C2N2SCl4 [No. 2]
functional: r2SCAN+D4
net magnetic moment: 0.0 μB/atom